r²SCAN+rVV10 run on amorphous SiBCN with 8 at.% H (Si28B24N54C8H10 model), reaction B-N + CH3OH → B-OCH3 + H-N of one molecule with one B-N bond, at one 1.45 Å bond picked for a low transition state, with the attacked B bonded to 3 N, and the leaving N to 1 H and 2 B at angles of 104° and 118° to the bond, with the molecule beside it, before it reacts (remark: the glass is a bond-switching model) finished: Bader charge on the attacked B atom = 2.30 e, partial charge (Bader) on the leaving N = -1.95 e, net Bader charge on the reacting molecule's O = -1.28 e, Bader charge on the transferred H atom = 0.64 e
PBEsol ΔSCF on r²SCAN+rVV10 geometries run on bare (0001)-oriented β-Si3N4 surface, surface Si atom (bonded to 3 N, and to C of the adsorbate; 0.2 Å below the adsorbate-free surface's top heavy atom; one of 2 alike) beside reacted SiH3(NiPr2) (split into C6H14NSi (on N and Si), H (on Si) and 2 × H (on N)), at a coverage of 0.67/nm² (remark: its lab check passed, but had no case like this; the surface is metastable, as it has a lower form; other products may be lower) finished: Si 2p3/2 core-level binding energy (CLBE, from the surface's pre-adsorption vacuum level, aligned to one measured peak) = 106.89 eV, Si 2p3/2 BE shift from the substrate signal = 0.16 eV
r²SCAN ΔSCF on r²SCAN+rVV10 geometries run on a-SiO2 (4.1 OH/nm²), C atom (in C2H8NSi; bonded to 3 H and C) of the adsorbed product of the step O-SiH2(NEt2)* → O-SiH2(NHEt)* + CH2=CH2 (earlier: SiH2(NEt2)2 binds at O-H and loses NEt2 as HNEt2), at a coverage of 0.69/nm² (remark: not checked against measurements; one small patch, and a learned potential made the glass; the surface is metastable, as it has a lower form; the product may have lower forms) finished: C 1s BE shift relative to C bonded to 3 H and C in isolated gas-phase BDEAS = -0.06 eV, initial-state part of the C 1s shift (relative to C bonded to 3 H and C in gaseous SiH2(NEt2)2) = 0.46 eV, final-state (screening) part of the C 1s shift (relative to C bonded to 3 H and C in gaseous SiH2(NEt2)2) = -0.52 eV
HSE06 on r²SCAN geometries run on amorphous In-Ga-Zn oxide (In:Ga:Zn = 5:1:3), 96 O atoms, defect-free, quenched sample 6 (remark: such values missed their lab check; a learned potential made the glass) finished: absolute oxygen-17 quadrupolar coupling C_Q averaged over all oxygen atoms = 3.23 MHz, average absolute ¹⁷O NQCC (C_Q) across the 26 sites bonded to 3 metal cations = 4.77 MHz, average absolute ¹⁷O NQCC (C_Q) across the 67 sites bonded to 4 metal cations = 2.66 MHz, average absolute ¹⁷O NQCC (C_Q) across the 3 sites bonded to 5 metal cations = 2.63 MHz